DFT results

LiBaAgHfS4 (P-42c)
functional: HSE
mass density: 4.728 g/cm³
mean nearest-neighbor separation: 2.533 Å
cell length a: 6.840 Å
lattice constant c: 8.389 Å
average of the 4 shortest interatomic distances from the Li site: 2.509 Å

WZnO2 (R-3m)
functional: r²SCAN
mass density: 9.743 g/cm³
mean nearest-neighbor separation: 2.128 Å
cell length a: 2.779 Å
lattice constant c: 21.50 Å
average of the 6 shortest interatomic distances from the W site: 2.090 Å